Calculated properties

crystal & space group & case & functional & remark & result \\
\hline
bixbyite In2O3 & Ia-3 & Ga on In's site next to interstitial F, charge 0, spin 1/2, on the In site with 6 O at a mean 2.18 Å, about C1 symmetry, nucleus: In with 6 O at 2.13 to 2.24 Å, 3.47 Å from the atom with the most spin & hybrid DFT (HSE06) & the isotropic part lacks core polarization & A_iso(¹¹⁵In) -17.3 MHz; ¹¹⁵In anisotropic HF coupling A_aniso (A∥ = A_iso + 2A_aniso) -0.54 MHz \\
the reaction CH3CHCH3* → CH3CCH3* + H* on Ni/Si-terminated NiSi(010) (axes b < a < c) & - & - & r2SCAN+rVV10//rev-vdW-DF2 & the same calculation in rev-vdW-DF2 missed its lab check & reaction barrier measured from the adsorbed reactant 1.19 eV \\
P diffusion along the Σ5 (210)[001] symmetric tilt grain boundary in bcc Mo & - & - & RPBE & the same calculation in r2SCAN missed its lab check & E(substitutional P) − E(most stable P state there) 0.00 eV; energy of the P_Mo–V_Mo pair relative to the most stable P state there 1.34 eV \\
HfZrO4 & Pc & La on Zr's site next to Sc on Hf's site, polar orthorhombic phase, Hf and Zr in alternate (001) planes, charge -1, spin 1/2, about C1 symmetry, nucleus: Zr with 7 O at 2.03 to 2.28 Å, 2.09 Å from the atom with the most spin & DD-PBE0 on HSE06 geometries & this charge is never the stable one; the isotropic part is numerically unsure by about 3 MHz; the isotropic part lacks core polarization & ⁹¹Zr Fermi contact term A_iso 14.2 MHz \\
bare Ru(0001) & - & surface Ru atom (bonded to 9 Ru, and to O and C of the adsorbate; level with the adsorbate-free surface's top heavy atom; one of 2 alike) beside intact adsorbed Co(CO)3(NO), coverage 0.99 per nm² & r2SCAN on r2SCAN+rVV10 geometries & partly dissociated, with a bond stretched by over 18% & ground-state Bader charge of Ru 0.14 e; Q_Bader of Ru (final state, incl. core-hole charge) -0.15 e \\
wurtzite aluminum nitride & #186 & defect pair of a Ga atom occupying an Al lattice site and a C atom occupying a N lattice site (GaAl–CN), charge 0, spin 1/2, about C1 symmetry, nucleus: N with 4 Al at 1.89 to 1.91 Å, 3.02 Å from the atom with the most spin & DD-PBE0 on HSE06 geometries & - & a_iso(¹⁴N) 4.20 MHz; axial part b of the ¹⁴N hyperfine interaction (A∥ = a_iso + 2b) 2.22 MHz; quadrupolar coupling constant C_Q for nitrogen-14 -0.15 MHz; Voronoi atomic spin population ρ 0.039 electrons \\
α-cristobalite SiO2(101) with 4.9 NH2 per nm² & - & etch step (*O)3Si(NH2) + HF(g) → (*O)2SiF(NH2) + *OH (HF breaking the Si-O back bond), 1.63 nm² cell & HSE06-D3(BJ)//r2SCAN+rVV10 with a CCSD(T) cluster correction & r2SCAN+rVV10 missed its lab check on barriers; a higher saddle may lie on the way; the saddle covers only a later part of the step; the saddle covers only part of the step; the surface is metastable, as it has a lower form & energy barrier for the reverse reaction 0.61 eV \\
Si3H8* + I* → SiH3SiH2SiH2* + HI* on the Si-terminated HfSi(210) surface (b < c < a) & - & - & RPBE//rev-vdW-DF2 & not checked against measurements; an adsorbate has partly split & ΔE_r (each adsorbed species calculated separately) 0.97 eV \\
amorphous HfO2 with a surface OH density of 6.7 nm⁻² & - & reaction O-AlMeCl* + H2O → O-AlCl(OH)* + CH4 (co-reactant's ligand exchange; following O-H* + AlMe2Cl → O-AlMeCl* + CH4; the grafted Al is bonded to one O and one OH of the surface), computational cell spanning 1.19 nm^2 & r2SCAN+rVV10 & one patch of a glass that a learned potential made & final-state Al–O bond length (new bond) 1.78 Å \\
Al-on-Si substitutional center near the interface of SiO2 with the polar basal planes of 4H-SiC & - & 0.6 Å into the 4H-SiC from interface 1, the Si face, (0001), of 4H-SiC against SiO2, at a site bonded to 3 C + 1 O, Fermi level at the VBM of 4H-SiC, against fcc Al and Si & HISS & one site in one model; a hybrid's energy for a metal is a doubtful reference; not checked against measurements & E^f (q = 0) 1.90 eV; E^f (q = -1) 2.33 eV \\
amorphous In-Ga oxide (In:Ga = 1:1) & - & O atom (bonded to 2 Ga at 1.77 to 1.79 Å), defect-free, quenched sample 8 & LAK on r2SCAN geometries & such values missed their lab check; a learned potential made the glass & ¹⁷O QCC (C_Q) -5.15 MHz \\
rhodium silicide (RhSi) & #62 & Mg diffusing by the vacancy mechanism, at a Si lattice site with a paired Si vacancy, cell axes ordered b < a < c & DFT (r2SCAN) & not checked against measurements & solute–vacancy binding energy (positive = attractive) 0.28 eV \\
α-aluminum oxide & - & defect pair of a Zn atom occupying an Al lattice site and a N atom occupying an O lattice site (ZnAl–NO), charge -1, spin 1/2, about C1 symmetry, nucleus: O with 3 Al at 1.82 to 1.92 Å and 1 Zn at 1.96 Å, 2.9 Å from the atom with the most spin & hybrid DFT (HSE06) & - & p-projected spin magnetization within the atom's PAW sphere 0.022 electrons \\
gaseous Mn(iPr-amd)2⁻ & - & anion of: bis(N,N'-diisopropylacetamidinato)manganese & ωB97M-V//ωB97X-D3(BJ) & the ion is at best metastable & multiplicity of the most stable spin state 7 \\
surface-hydroxylated m-ZrO2(-111) (4.5 OH_br/nm²) & - & Hf atom (bonded to 4 O, and to 2 O of the surface) of intact adsorbed Hf(OMe)4, at a coverage of 0.75/nm² & HSE06 ΔSCF on r2SCAN+rVV10 geometries & not checked against measurements; a bond of the surface opens; less sure for a transition metal in a compound & core-level Hf 4f7/2 binding-energy shift relative to Hf bonded to 4 O in gaseous Hf(OMe)4 -0.62 eV \\
otherwise H-covered Si(110) & - & band of the antisymmetric Ge-H stretch of GeH3 bonded to Ge (one mode per cell) at the reacting site after the step Ge2H6(g) → GeH3* + GeH3* (at two bonded surface atoms (bare Si and bare Ge)), 1.3 nm² cell & rev-vdW-DF2 & the product may have lower forms & harmonic frequency 2056 cm-1 \\
adsorbed Ni(CH2CHCH2)2 + adsorbed H → adsorbed Ni(CH2CHCH2) + adsorbed CH3CHCH2 on Al-terminated Ni2Al3(10-11) & - & - & optB88-vdW//rev-vdW-DF2 & the same calculation in rev-vdW-DF2 missed its lab check; a lower path, on which other bonds change too, may exist; an earlier saddle may be higher & reaction barrier referenced to the separately adsorbed reactants 1.42 eV \\
an O vacancy in amorphous In-Mg-Zn oxide (In:Mg:Zn = 3:1:2) & - & mean over sites & HSE06 (relaxed in HSE06) & a learned potential made the glass; not checked against measurements & lowest single-hop migration barrier of the vacancy in charge state +2 0.76 eV \\
ZrSiO4 & I41/amd & interstitial In, in the lowest form on its migration path & DFT (PBEsol) & a rival form or path lies close; not checked against measurements & relaxation volume for q = +3, E_F at the VBM 17.4 Å3; relaxation volume for q = +3, E_F at the CBM 29.8 Å3 \\
monoclinic (P21/c) Hf0.5Zr0.5O2 with Tm on 18.8% of the cation sites and compensating vacancies on 4.69% of the O sites & - & stress-free, one quasi-random Hf13Zr13Tm6O61 cell & DFT (PBEsol) & not checked against measurements; the polar phase is strongly distorted & energy relative to the polar orthorhombic Pca2_1 phase -25.2 meV per formula unit \\
calcium fluoride (CaF2) & #225 & missing Ca atom (VCa), net magnetization 1 μB (q = +1), 0 μB (q = 0) & hybrid DFT (HSE06) & one vibration describes it poorly; from an extrapolated curve; such barriers missed their lab check, and real ones can be far lower & classical activation energy for electron capture at charge +1, from the CC diagram 2.28 eV; classical h⁺ capture barrier (CCD curve crossing, q_initial = 0) 0.10 eV \\
Ta migration in bulk Cu & - & - & DFT (PBEsol) & the same calculation in r2SCAN missed its lab check & E(substitutional Ta) − E(most stable Ta state there) 0.00 eV; energy of the Ta_Cu–V_Cu pair relative to the most stable Ta state there 1.22 eV \\
amorphous In-Zn oxide (In:Zn = 1:5) & - & Zn atom (bonded to 4 O at 1.94 to 2.02 Å) (the lower in coupling of 2 such), defect-free, quenched sample 4 & r2SCAN with semicore states & such values missed their lab check; a learned potential made the glass & ⁶⁷Zn quadrupolar coupling constant C_Q -13.6 MHz \\
Sn substituting for Al at the Σ5 (310)[001] symmetric tilt grain boundary in CsCl-type RhAl & - & substituting for Al 1.3 Å from the boundary plane, one solute atom per 0.84 nm² & DFT (r2SCAN) & not checked against measurements & E_seg relative to a substitutional site in bulk RhAl (negative if bound) -0.77 eV \\